ordered KMgSb$_{0.75}$As$_{0.25}$ (I4mm, #107)
functional: HSE06
remark: doubtful: it includes the strain energy of another functional's geometry
mixing enthalpy with respect to P4/nmm KMgAs and P4/nmm KMgSb: 6.951 meV per atom